Computed values

[r²SCAN] LiBa3Ir2O9 (space group P63/mmc), (21-30) surface: specific surface energy = 0.72 J/m^2